DFT results

Ga3Co2 (P-3m1) by r2SCAN meta-GGA -> resistivity times mean free path along worst axis 15.4 ×10⁻¹⁶ Ω m², spin polarisation of current 43 %
Li2MgPdO4 (P2/m) by r2SCAN meta-GGA -> distance to the next valence band 0.15 eV
NaGaUO5 (C2/c) by r2SCAN meta-GGA -> energy above hull 63 meV/atom, cohesive energy 5.62 eV/atom, density 5.85 g/cm³, formation energy with spin-orbit coupling -2.704 eV/atom
C12H10Cu3N36O2 (P-1) by HSE06 hybrid DFT -> theoretical band gap 3.1 eV
ScRh3Zn2 (P-3m1) by r2SCAN meta-GGA -> bulk over shear modulus 2.40, longitudinal sound speed 5.40 km/s, transverse sound speed 2.80 km/s, mean sound speed 3.13 km/s, Debye temperature 384 K, minimum lattice thermal conductivity 1.0 W/(m K)
LiCaBi (Pnma) by r2SCAN+rVV10 shifted to the HSE06 gap -> refractive index at long wavelengths 3.21, electronic permittivity 10.3, refractive index at 589 nm 4.14, birefringence at long wavelengths 0.041, birefringence at 589 nm 0.212, onset of direct absorption at 1 per μm 1.68 eV
Cr2MnTe6 (C2/m) by r2SCAN+rVV10 -> quadrupole coupling size (Cr) 0.373 MHz, highest NQR line (Cr) 0.202 MHz
ordered Mg0.25Cd0.75S (P-43m) by GW (G0W0 from r2SCAN) -> theoretical least direct gap 3.11 eV, quasiparticle weight at valence top 0.77, quasiparticle weight at conduction bottom 0.81, theoretical band gap with spin-orbit coupling 3.10 eV, theoretical least direct gap with spin-orbit coupling 3.10 eV
BiNa2CsBr6 (R3) by r2SCAN+rVV10 -> energy above hull 43 meV/atom, cohesive energy 2.90 eV/atom, density 4.22 g/cm³, formation energy with spin-orbit coupling -1.414 eV/atom
Zn2IrTi2 (Cmmm) by r2SCAN meta-GGA -> magnetic moment 0.0 μB per atom
ZnMg11Ca (C2/m) by r2SCAN meta-GGA -> volume 23 Å³ per atom
Be3RaO4 (P-62c) by r2SCAN meta-GGA -> nearest neighbours (Be–O) 1.56 Å, nearest neighbours (Ra–O) 2.71 Å
TaBi2LiS6 (R3) by r2SCAN meta-GGA -> hole mass (in the ab plane) 0.78 m_e, hole mass (along c) 1.0 m_e
OsAg2Cl4F2 (C2/m) by r2SCAN+rVV10 -> electron effective mass 9.90 electron masses
TlZnLa (P6_3/mmc) by r2SCAN meta-GGA -> states at Fermi level with spin-orbit coupling 0.33 per eV per atom
Nb2ZrC3 (Immm) by r2SCAN meta-GGA -> elastic constant (C44) 175 GPa, elastic constant (C55) 242 GPa, elastic constant (C66) 180 GPa
C14 V2Zr by r2SCAN meta-GGA -> states at the Fermi level 1.14 per eV per atom
ZnNa2K2As2 (R-3m) by r2SCAN+rVV10 -> field gradient Vzz (K) 0.52 ×10²¹ V/m², field gradient's asymmetry (K) 0.00, quadrupole coupling size (K) 0.752 MHz, highest NQR line (K) 0.376 MHz, field gradient Vzz (Na) 1.46 ×10²¹ V/m², field gradient's asymmetry (Na) 0.00
Ca2MgZn5 (Cmcm) by r2SCAN meta-GGA -> volume 21 Å³ per atom
MgVO5As (P2_12_12_1) by HSE06 hybrid DFT -> theoretical least direct gap 3.11 eV
UCsS3 (Pm-3m) by r2SCAN+rVV10 -> electron density of states mass 6.6 m_e, effective density of conduction states at 300 K 4.2e+20 per cm³, distance to the next conduction band of its spin 0.00 eV, hole mass 0.62 m_e, hole density of states mass 3.0 m_e, effective density of valence states at 300 K 1.3e+20 per cm³
CuLa3SiS7 (P6_3) by r2SCAN meta-GGA -> shear modulus 35.0 GPa, Young's modulus 89.2 GPa, Poisson ratio 0.28, density 4.48 g/cm³, hydrostatic bulk modulus 66.3 GPa, universal anisotropy index 0.05
ZrY5Sb6 (C2/m) by r2SCAN+rVV10 -> shear modulus 43.8 GPa, Young's modulus 109 GPa, Poisson ratio 0.25, density 6.14 g/cm³, hydrostatic bulk modulus 71.3 GPa, universal anisotropy index 1.3
InCs2As (Amm2) by r2SCAN+rVV10 -> hole mass (along b) 1.1 m_e, hole mass (along a) 2.0 m_e, hole mass (along c) 7.0 m_e
In2Pd2Y3 (Cmmm) by r2SCAN meta-GGA -> electrons per atom (filled shells, In 5p) 2.3, band centre from the Fermi level (filled shells, In 5p) -2.05 eV
Co2LaGe2 (P4/nmm) by r2SCAN meta-GGA -> states at the Fermi level per eV per atom of its element (La 5d) 0.69, states at the Fermi level per eV per atom of its element (La 4f) 0.089, states at the Fermi level per eV per atom of its element (Co 3d) 0.92, states at the Fermi level per eV per atom of its element (Ge 4s) 0.034, states at the Fermi level per eV per atom of its element (Ge 4p) 0.36
TbPtSb (F-43m) by r2SCAN shifted to the HSE06 gap -> direct absorption at 589 nm 24 per μm, efficiency of an ideal solar cell 0.5 μm thick by direct absorption 25.1 %
K2PtPu3O12 (P1) by r2SCAN meta-GGA -> electron mass (at 15° from the normal to the ac plane) 3.6 m_e, electron mass (at 11° from [10−1]) 5.6 m_e, electron mass (at 11° from [111]) 12 m_e
C3H16N6O2S3 (C2/c) by r2SCAN+rVV10 -> formation energy -0.4 eV per atom
LaIn2S4 (Cmcm) by r2SCAN meta-GGA -> electrons per atom (filled shells, La 5d) 1.7, electrons per atom (filled shells, La 4f) 0.2, band centre from the Fermi level (filled shells, La 4f) -3.25 eV, electrons per atom (filled shells, In 5s) 1.1, band centre from the Fermi level (filled shells, In 5s) -6.06 eV, electrons per atom (filled shells, In 5p) 1.4
V4C2P (Cmcm) by r2SCAN meta-GGA -> mean Bader basin volume (V) 8.9 Å³, mean Bader basin volume (C) 10.8 Å³, mean Bader basin volume (P) 17.3 Å³
PuThCa2N4 (P2/m) by r2SCAN meta-GGA -> electron effective mass 13.00 electron masses